Simulation summary

- Mg4Cu2SnGe [P-6m2]: PET-MAD-S 1.6 (machine-learned potential) bulk modulus 58 GPa
- VIrGa [P-62m]: optB86b-vdW+SOC density of states within about 0.2 eV of the Fermi level 0.556 states/eV per atom
- MgScCu2 [Fm-3m]: r²SCAN elastic constant C44 55.81 GPa, Poisson's ratio (Hill average) 0.295, longitudinal speed of sound in a polycrystal 5.318 km/s, transverse speed of sound in a polycrystal 2.870 km/s, elastic Debye temperature 378.4 K
- MgAl2Se4 [I-4]: HSE06 calculated band gap 3.73 eV
- Sn3Ge2C [I-4m2]: HSE06 (remark: without LO-TO splitting) top optical phonon 466 cm-1
- Sn2GeSi5 [P3m1], under biaxial strain of +0.8% in the (0001) plane: r²SCAN volume 24.2 Å³/atom
- NaAg3ZrSe4 [P-43m]: r²SCAN density 4.971 g/cm³, mean distance to the nearest neighbour 2.639 Å, lattice constant a 6.314 Å, mean distance from the Se site to its 5 nearest neighbours 2.702 Å
- LiInZrSe3 [P21/m]: HSE06 energy of formation -1.17 eV/atom